Calculated properties

compound & space group & functional & result \\
\hline
SrCo(PO4)2 & P-1, triclinic & HSE & calculated E_g 0.97 eV \\
BaMgPtAl & R3m, rhombohedral & r²SCAN & shortest Pt–Al distance 2.57 angstrom; shortest Mg–Pt distance 2.74 angstrom; shortest Ba–Mg distance 3.43 angstrom \\
Sr3AlAs3 & Cmce, orthorhombic & r2SCAN+rVV10 & m*_DOS (electrons) 0.57 m0; effective conduction band density of states (300 K) 1.1e+19 per cm³; energy offset of the second conduction band from the first 0.37 eV; hole mass 1.1 m0; DOS effective mass m*_DOS (holes) 1.3 m0; effective density of states in the valence band at 300 K 3.7e+19 per cm³ \\
Ag4InF8 & R-3m, rhombohedral & r²SCAN & calculated width of the forbidden gap in the insulating spin sub-band 1.55 eV \\
KAcHfO4 & I4mm, tetragonal & r2SCAN shifted to the HSE06 gap & refractive index at 589 nm (E ⊥ c) 1.96; n_c(589 nm) 1.97 \\
CuSb2Xe2F16 & P21/c & r2SCAN+U+rVV10 & E_form -1.88 eV per atom \\
K6MgO4 & P6_3mc, hexagonal & r²SCAN & energy above the convex hull 0.0 meV/atom; E_coh 3.16 eV per atom; density 2.64 g/cc \\
La2Zn3In3 & Pmmm, orthorhombic & r²SCAN & calculated E_g 0.00 eV \\
Sr3Zn2 & Immm, orthorhombic & r²SCAN & DOS at E_F 0.93 per eV per atom \\
Ca2CuGe3 & Fmmm, orthorhombic & r²SCAN & Ca 3d projected DOS at the Fermi level (states/eV per Ca atom) 0.16; Cu 3d projected DOS at the Fermi level (states/eV per Cu atom) 0.039; Ge 4s projected DOS at the Fermi level (states/eV per Ge atom) 0.004; Ge 4p projected DOS at the Fermi level (states/eV per Ge atom) 0.15 \\
Mg2Al & Cmcm, orthorhombic & r²SCAN & ħω_p 7.71 eV; v_F,rms 10.4 ×10⁵ m/s; λ × ρ_0 9.14 ×10⁻¹⁶ Ω m²; ħω_p,min 7.33 eV; maximum plasma frequency 8.05 eV; electrical resistivity times electron mean free path (ρ·λ) for transport along the best axis 8.42 ×10⁻¹⁶ Ω m² \\
ReSbO2F8 & P2_1/c, monoclinic & r2SCAN+rVV10 & average Bader volume of Re 9.3 Å3; average Bader volume of Sb 8.2 Å3; average Bader volume of O 14.9 Å3; average Bader volume of F 14.1 Å3 \\